According to r²SCAN, Mo₃W₂Al in P4/mmm has a density of states within about 0.2 eV of the Fermi level of 0.947 states/eV per atom, a Drude plasma energy (mean over directions) of 3.999 eV, a Drude plasma energy (in the basal plane) of 4.500 eV, a Drude plasma energy (along c) of 2.732 eV, a resistivity times mean free path, ρλ (mean over directions) of 11.10 10⁻¹⁶ Ω m² and a resistivity times mean free path, ρλ (in the basal plane) of 8.718 10⁻¹⁶ Ω m².